Calculated properties

C40 TaSi2 [P6222], (0001) surface, 8.8 Å film
functional: GGA-PBEsol
remark: doubtful: it includes the strain energy of another functional's geometry
surface energy σ: 2.66 J/m2

Cd4MgSe5(1 0 0) slab [I-4m2], 4.3 Å thick layer
functional: GGA-PBEsol
surface energy σ: 0.32 J/m2

SnGeO4(0 1 0) slab [Cmmm], 9.8 Å thick layer
functional: GGA-PBEsol
surface energy σ: 1.19 J/m2

Al3InAs4(0 1 0) slab [Cm], 8.2 Å thick layer
functional: PET-OMat-S+D3(BJ) (machine-learned potential)
surface energy σ: 0.85 J/m2